Calculated properties

We ran r²SCAN+rVV10 on Cu2Al2Te3Se in C2 and found that its modulus of rigidity (G) is 28 GPa and its E-modulus is 73 GPa. When HfTi2C in C2/m is calculated with DFT (r2SCAN), the modulus of rigidity (G) is 59 GPa and the E-modulus is 153 GPa. We ran DFT (r2SCAN) on Cu6ZnAl3 in P3m1 and found that its modulus of rigidity (G) is 26 GPa and its E-modulus is 73 GPa. When Y4ZrN5 in I4/m is calculated with DFT (r2SCAN), the modulus of rigidity (G) is 139 GPa and the E-modulus is 334 GPa.